Calculated properties

formula & case & functional & remark & result \\
\hline
H interstitial near the interface of SiO2 and Si0.75Ge0.25(001) strained to Si & 3.9 Å from interface 2 inside Si0.75Ge0.25, charge-dependent bonding: 2 Si at +1, 1 Si at -1 & HSE06 hybrid DFT & one site in one model; a metastable level; this method missed its lab check; includes rebonding & position of the vertical -1 → 0 level above the top of the valence band of Si0.75Ge0.25 -0.02 eV; E_relax after vertical transition (-1 → 0) 0.39 eV; ΔQ (0/-1) 6.1 amu^½ Å \\
Si vacancy close to the interface of a Si0.75Ge0.25 epilayer pseudomorphically strained to Si(001) & d = 2.0 Å into Si from interface 1, 4 bonded Si neighbours & HSE06 hybrid DFT & one site in one model; a nearby site is lower; a lower state of another sort isn't counted; this method missed its lab check; includes rebonding & position of the vertical -1 → -2 level above the top of the valence band of Si0.75Ge0.25 0.97 eV; E_relax after vertical transition (-1 → -2) 0.36 eV; position of the vertical -2 → -1 level above the top of the valence band of Si0.75Ge0.25 0.45 eV; E_relax after vertical transition (-2 → -1) 0.16 eV; ΔQ (-1/-2) 6.9 amu^½ Å \\